cubic copper manganese chromium selenide (CuMnCr4Se8) in F-43m by r²SCAN => d_NN(Cu–Se) 2.41 Å, d_NN(Mn–Se) 2.46 Å, d_NN(Cr–Se) 2.53 Å
orthorhombic MgCr2O4 (magnesium chromite) in Cmcm by r2SCAN+U => Mg RMS displacement per axis at 298 K 0.090 Å, Cr RMS displacement per axis at 298 K 0.053 Å, O RMS displacement per axis at 298 K 0.067 Å
tetragonal Sc2SiO5 (scandium monosilicate) in I41/amd, T/K = 300 by r²SCAN => median velocity of phonons carrying heat along the worst-conducting direction 3.2 km s⁻¹, median phonon scattering time for heat-carrying modes in the direction of poorest heat conduction 7.8 ps
monoclinic nickel manganese vanadium oxide (NiMnV4O12) in C2 by r2SCAN+U and HSE06 (remark: signs depend on the cell's orientation) => piezoelectric stress constant (e14) -0.03 C/m², piezoelectric stress constant (e16) 0.01 C/m², piezoelectric stress constant (e21) 0.00 C/m², piezoelectric stress constant (e22) 0.05 C/m², piezoelectric stress constant (e23) 0.02 C/m², piezoelectric stress constant (e25) -0.08 C/m²
monoclinic silver zinc gallium selenide (AgZnGaSe3) in Cm by r2SCAN+rVV10 => root mean square displacement (RMSD) of Ag along the crystallographic a axis at 298 K 0.160 Å, rms displacement u_rms of Ag along [010] at T = 298 K 0.203 Å, root mean square atomic displacement (Ag, ∥ c, 298 K) 0.157 Å, root mean square displacement (RMSD) of Zn along the crystallographic a axis at 298 K 0.128 Å, rms displacement u_rms of Zn along [010] at T = 298 K 0.127 Å, root mean square atomic displacement (Zn, ∥ c, 298 K) 0.130 Å
triclinic yttrium hafnium oxide (Y4Hf3O12) in P-1, negative charge carriers (e⁻) by r2SCAN + SOC => S at carrier concentration 1e+18 cm⁻³ and T = 600 K -710 uV/K, S at carrier concentration 1e+19 cm⁻³ and T = 600 K -512 uV/K, S at carrier concentration 1e+20 cm⁻³ and T = 600 K -315 uV/K, S at carrier concentration 1e+21 cm⁻³ and T = 600 K -125 uV/K
α-dysprosium sesquisulfide by r²SCAN => Dy RMS displacement per axis at 298 K 0.078 Å, S RMS displacement per axis at 298 K 0.081 Å
rhombohedral zinc indium selenide (Zn3In2Se6) in R3, T/K = 600 by r2SCAN+rVV10 => a-axis lattice thermal conductivity of a single 100 nm grain 1.3 W/mK, lattice thermal conductivity along the b axis within a single 100 nm grain 1.3 W/mK, κ_L along c in a single 100 nm grain 1.3 W/mK
hexagonal lanthanum magnesium aluminum sulfide (La3MgAlS7) in P63, hole carriers by r2SCAN + SOC => S at carrier concentration 1e+18 cm⁻³ and T = 300 K 534 uV/K, S at carrier concentration 1e+19 cm⁻³ and T = 300 K 340 uV/K, S at carrier concentration 1e+20 cm⁻³ and T = 300 K 170 uV/K, S at carrier concentration 1e+21 cm⁻³ and T = 300 K 62 uV/K
rhombohedral zinc manganese tin oxide (ZnMnSn2O6) in R3 by r2SCAN+U and HSE06 => square of the largest thickness-shear coupling factor k 1.0 %, maximum effective transverse piezoelectric coefficient e_31,f 0.24 C/m², (e_31,f²/ε)_max 0.55 GPa
BaLaCuTe2S in Cmcm by r2SCAN+rVV10 => d_NN(Cu–S) 2.53 Å, d_NN(Cu–Te) 2.63 Å, d_NN(La–S) 2.88 Å, d_NN(Ba–S) 3.23 Å
SmBr3 in Cmcm, at 300 K by r2SCAN+rVV10 => 50% thermal conductivity accumulation frequency at 100 nm grain size 48 cm⁻¹, 90% thermal conductivity accumulation frequency at 100 nm grain size 123 cm⁻¹
triclinic PtS4F in P-1, negative charge carriers (e⁻) by HSE06 + SOC => peak thermoelectric power factor per relaxation time at 300 K 12 ×10¹⁰ W/(m K² s), peak thermoelectric power factor per relaxation time at 600 K 24 ×10¹⁰ W/(m K² s), peak thermoelectric power factor per relaxation time at 900 K 29 ×10¹⁰ W/(m K² s)
triclinic barium phosphide (BaP8) in P-1 by r2SCAN + SOC (remark: The undoped crystal's own electrons and holes change the coefficient by 10 μV/K or more up to 10¹⁸ per cm³ at 900 K, and the second set's often at heavier doping and lower temperature too. Those values hang on the gap, and on giving electrons and holes the same relaxation time. r2SCAN usually makes a gap too narrow. HSE06 gives these bands a gap of 1.44 eV) => largest principal value of the undoped σ/τ tensor at 600 K 0.00058 ×10¹⁸ per Ω m s, largest principal value of the undoped σ/τ tensor at 900 K 0.026 ×10¹⁸ per Ω m s, σ/τ (no doping, second principal direction, T = 600 K) 0.00042 ×10¹⁸ per Ω m s, σ/τ (no doping, second principal direction, T = 900 K) 0.020 ×10¹⁸ per Ω m s, undoped electrical conductivity over relaxation time along the third principal axis at 600 K 0.00030 ×10¹⁸ per Ω m s, undoped electrical conductivity over relaxation time along the third principal axis at 900 K 0.014 ×10¹⁸ per Ω m s
calcite-type ytterbium orthoborate, T/K = 600 by r²SCAN => third-order anharmonic force in classically sampled thermal configurations as a percent of the harmonic force 20, percentage share of four-phonon interactions in the scattering of heat-conducting phonons 13, coherence contribution to lattice thermal conductivity in percent 13
orthorhombic CrOCl (chromium(III) oxide chloride) in Pmmn, T/K = 600 by r2SCAN+U+rVV10 => a-axis lattice thermal conductivity 20 W/mK, lattice thermal conductivity κ_l in the b direction 16 W/mK, κ_lat (c axis) 0.98 W/mK
rhombohedral NaHF2 (sodium hydrogen fluoride) in R-3m by r²SCAN => d_NN(H–F) 1.14 Å, d_NN(Na–F) 2.29 Å
orthorhombic potassium sodium indium arsenide (K2NaInAs2) in Ibam, hole carriers by r2SCAN + SOC (remark: The undoped crystal's own electrons and holes change the coefficient by 10 μV/K or more up to 10¹⁸ per cm³ at 900 K, and the second set's often at heavier doping and lower temperature too. Those values hang on the gap, and on giving electrons and holes the same relaxation time. r2SCAN usually makes a gap too narrow. HSE06 gives these bands a gap of 1.37 eV) => peak thermoelectric power factor per relaxation time at 300 K 6.1 ×10¹⁰ W/(m K² s), peak thermoelectric power factor per relaxation time at 600 K 11 ×10¹⁰ W/(m K² s), peak thermoelectric power factor per relaxation time at 900 K 15 ×10¹⁰ W/(m K² s)
hexagonal lanthanum zinc aluminum sulfide (La3ZnAlS7) in P63 by r²SCAN (remark: signs depend on the cell's orientation) => second-harmonic generation coefficient d31 -2.81 pm/V, second-harmonic generation coefficient d33 1.19 pm/V
orthorhombic Al2SeO6 in Pnnm by r²SCAN (remark: without LO-TO splitting) => ω_max(Γ) 842 cm⁻¹
orthorhombic strontium iron platinum oxide (Sr4FePtO8) in Cmmm by r2SCAN+U => mean phonon frequency 270 cm⁻¹, Θ_D from the first moment of the phonon DOS 519 K, largest gap in the phonon spectrum 41 cm⁻¹, zero-point energy (ZPE) 50.3 meV/atom, heat capacity per unit mass at constant volume and 298 K 0.405 J/(g K)
triclinic PtSi3P2 in P1, T/K = 600 by r²SCAN => third-order anharmonic force in classically sampled thermal configurations as a percent of the harmonic force 19, percentage share of four-phonon interactions in the scattering of heat-conducting phonons 5, coherence contribution to lattice thermal conductivity in percent 1
Ba2OsH6 in Fm-3m by r²SCAN => Ba RMS displacement per axis at 0 K 0.039 Å, Os RMS displacement per axis at 0 K 0.033 Å, H RMS displacement per axis at 0 K 0.142 Å
BaInAlTe4 in P4/nbm by r2SCAN+rVV10 => Ba RMS displacement per axis at 298 K 0.136 Å, In RMS displacement per axis at 298 K 0.129 Å, Al RMS displacement per axis at 298 K 0.122 Å, Te RMS displacement per axis at 298 K 0.125 Å
monoclinic Al9Si2O19B in Cm by r²SCAN => frequency of the most intense IR-active phonon 758 cm⁻¹, absolute infrared intensity of the most intense band 2050 km/mol, sum of infrared (IR) band intensities 24162 km/mol, highest polar LO phonon frequency 1391 cm⁻¹
BaIn2As2 in P2/m by r2SCAN+rVV10 => root mean square displacement (RMSD) of Ba along the crystallographic a axis at 298 K 0.115 Å, rms displacement u_rms of Ba along [010] at T = 298 K 0.099 Å, root mean square atomic displacement (Ba, ∥ c, 298 K) 0.120 Å, root mean square displacement (RMSD) of In along the crystallographic a axis at 298 K 0.104 Å, rms displacement u_rms of In along [010] at T = 298 K 0.106 Å, root mean square atomic displacement (In, ∥ c, 298 K) 0.103 Å
monoclinic Ga2Ag2Te3Se in C2, negative charge carriers (e⁻) by r2SCAN + SOC (remark: The undoped crystal's own electrons and holes change the coefficient by 10 μV/K or more up to 10¹⁸ per cm³ at 900 K, and the second set's often at heavier doping and lower temperature too. Those values hang on the gap, and on giving electrons and holes the same relaxation time. r2SCAN usually makes a gap too narrow. HSE06 gives these bands a gap of 1.11 eV) => peak thermoelectric power factor per relaxation time at 300 K 1.1 ×10¹⁰ W/(m K² s), peak thermoelectric power factor per relaxation time at 600 K 4.5 ×10¹⁰ W/(m K² s), peak thermoelectric power factor per relaxation time at 900 K 13 ×10¹⁰ W/(m K² s)
rhombohedral potassium bismuth indium iodide (K2BiInI6) in R3 by r2SCAN+rVV10 => vibrational contribution to the free energy at 50 K 8 meV/atom, vibrational contribution to the free energy at 100 K -5 meV/atom, vibrational contribution to the free energy at 200 K -47 meV/atom, vibrational contribution to the free energy at 298 K -101 meV/atom, vibrational contribution to the free energy at 600 K -313 meV/atom, vibrational contribution to the free energy at 1000 K -653 meV/atom
triclinic CrB6H16 in P-1 by r2SCAN+rVV10 (remark: without LO-TO splitting) => ω_max(Γ) 2632 cm⁻¹
orthorhombic LiSi2N3 in Cmc21 by r²SCAN => Froehlich coupling parameter of the electron polaron 1.36, polaron binding energy for electrons 152 meV, electron polaron effective mass 1.1 m₀, Fröhlich polaron coupling constant for holes 2.63, h⁺ polaron binding energy 298 meV, m* (hole polaron) 5.4 m₀
rhombohedral ordered Hg0.5Cd0.5Te in R3m, T/K = 300 by r2SCAN+rVV10 => phononic part of the thermal conductivity 1.1 W/mK, k_L (no isotope scattering) 1.1 W/mK, lattice thermal conductivity κ_L for 100 nm grains 0.78 W/mK, phonon thermal diffusivity D_ph 0.94 mm²/s, C_V per unit volume 1.17 MJ/(m³ K), heat-capacity-weighted phonon–phonon linewidth in per cent of frequency 5.6
monoclinic B4C (tetraboron carbide) in Cm by r²SCAN => ΔE_hull 0.0 meV/atom, cohesive energy (E_coh) 6.60 eV/atom, mass per unit volume 2.54 g/cm3; vs measured: B12C3 (boron carbide type, R-3m): density = 2.52 g/cm³; B4C (R-3m): cohesive energy = 3020 kJ/mol, or 6.26 eV per atom